La2PI2 (P-3m1), sheet, 2 layers | PBE+D3 | density of states within about 0.2 eV of the Fermi level: 0.359 states/eV per atom
Fe2SSe (P2_1/m, no. 11), ultrathin sheet, 3 layers | r²SCAN+rVV10 (remark: doubtful) | density of states within about 0.2 eV of the Fermi level: 0.579 states/eV per atom
TaW2 (Fmmm, no. 69), (0 0 1) facet, 6.7 Å film | LDA | density of states within about 0.2 eV of the Fermi level: 0.942 states/eV per atom
VReSi4 (C2/m, no. 12), (1 0 0) facet, 15.3 Å film | PBEsol | density of states within about 0.2 eV of the Fermi level: 0.428 states/eV per atom
yuanjiangite (AuSn), (10-10) facet, 18.8 Å film | PBE (remark: doubtful) | density of states within about 0.2 eV of the Fermi level: 0.350 states/eV per atom
L10-ordered MnGa, (1 0 1) facet, 13.1 Å film | PBEsol | density of states within about 0.2 eV of the Fermi level: 0.589 states/eV per atom | spin polarisation near the Fermi level: -29.65 % | largest spin moment on one atom: 3.144 μB
B1 zirconium nitride, (0 0 1) facet, 6.9 Å film | PBE | density of states within about 0.2 eV of the Fermi level: 0.330 states/eV per atom
TaW (Cmmm, no. 65), (0 1 0) facet, 11.4 Å film | PBE | density of states within about 0.2 eV of the Fermi level: 0.785 states/eV per atom
Janus PtSSe (P3m1, no. 156), ultrathin sheet, 3 layers | PBE (remark: doubtful) | density of states within about 0.2 eV of the Fermi level: 0.144 states/eV per atom
C54 TiSi2 (Fddd), (001) surface, 4.3 Å film | PBEsol | density of states within about 0.2 eV of the Fermi level: 0.799 states/eV per atom
CoNiSi2 (Pmn2_1, no. 31) | PBE | density of states within about 0.2 eV of the Fermi level: 0.356 states/eV per atom
MnZn (Pm-3m, no. 221), (1 1 0) facet, 17.0 Å film | LDA (remark: not the ground state) | density of states within about 0.2 eV of the Fermi level: 0.771 states/eV per atom | spin polarisation near the Fermi level: -61.59 % | largest spin moment on one atom: 3.136 μB
FeNiB2 (Pmc2_1, no. 26), (0 1 0) facet, 7.8 Å film | PBEsol | density of states within about 0.2 eV of the Fermi level: 0.632 states/eV per atom | spin polarisation near the Fermi level: -31.74 % | largest spin moment on one atom: 1.118 μB
1T-TiSSe (P3m1, no. 156), ultrathin sheet, 2 layers | r2SCAN | density of states within about 0.2 eV of the Fermi level: 0.166 states/eV per atom
B2 GaCo, (1 1 0) facet, 16.3 Å film | PBE | density of states within about 0.2 eV of the Fermi level: 0.605 states/eV per atom
VPBr (P3m1), sheet, 2 layers | PBE+D3(BJ) | density of states within about 0.2 eV of the Fermi level: 0.795 states/eV per atom | spin polarisation near the Fermi level: 99.57 % | largest spin moment on one atom: 0.965 μB
SnGe3 (Pmn2_1, no. 31) | PBE (remark: doubtful) | density of states within about 0.2 eV of the Fermi level: 0.050 states/eV per atom
LaNiGa2 (Cmmm, no. 65), (1 0 0) facet, 10.7 Å film | r2SCAN | density of states within about 0.2 eV of the Fermi level: 0.842 states/eV per atom
PTaC2 (R3m, no. 160), (11-20) facet, 12.1 Å film | PBEsol (remark: doubtful: the cells may differ in a second way, such as a distortion that only some of them made, so their differences needn't come from the stated change) | density of states within about 0.2 eV of the Fermi level: 0.486 states/eV per atom
bcc tungsten, (1 1 0) facet, 4.5 Å film | LDA | density of states within about 0.2 eV of the Fermi level: 0.984 states/eV per atom
L11 PtCu, (11-20) facet, 6.8 Å film | LDA | density of states within about 0.2 eV of the Fermi level: 0.710 states/eV per atom
AgSnTeSe (R3m, no. 160) | PBE | density of states within about 0.2 eV of the Fermi level: 0.303 states/eV per atom | mean Fermi velocity: 7.846 10⁵ m/s
Re3N (P-6m2), (11-20) surface, 7.0 Å film | r2SCAN | density of states within about 0.2 eV of the Fermi level: 0.682 states/eV per atom
nickel monoboride (Cmcm, no. 63), (0 0 1) facet, 7.5 Å film | r²SCAN+rVV10 | density of states within about 0.2 eV of the Fermi level: 0.338 states/eV per atom
hcp Cu (P63/mmc), (10-11) surface, 9.8 Å film | LDA | density of states within about 0.2 eV of the Fermi level: 0.352 states/eV per atom
CoCuGa3 (P3m1) | PBEsol | density of states within about 0.2 eV of the Fermi level: 0.305 states/eV per atom
TiSi (Cmmm), (010) surface, 16.4 Å film | WC | density of states within about 0.2 eV of the Fermi level: 0.639 states/eV per atom
diiridium phosphide (Fm-3m, no. 225) | r²SCAN+rVV10 | density of states within about 0.2 eV of the Fermi level: 0.273 states/eV per atom | mean Fermi velocity: 10.83 10⁵ m/s
CoFe, (010) thin film, about 8 Å thick ({110} on the underlying cubic axes), with Ru for the outermost Fe | PBE | density of states within about 0.2 eV of the Fermi level: 1.265 states/eV per atom | spin polarisation near the Fermi level: -36.52 % | largest spin moment on one atom: 2.593 μB
TiGeSb (P4/nmm), (100) surface, 3.7 Å film | LDA | density of states within about 0.2 eV of the Fermi level: 0.894 states/eV per atom
Fe2CoNi (I-4m2, no. 119), (1 0 0) facet, 6.9 Å film | PBEsol | density of states within about 0.2 eV of the Fermi level: 1.065 states/eV per atom | spin polarisation near the Fermi level: -64.13 % | largest spin moment on one atom: 2.852 μB
dicalcium nitride, (11-20) thin film, about 9 Å thick, with Mg for the outermost Ca | rVV10 | density of states within about 0.2 eV of the Fermi level: 0.370 states/eV per atom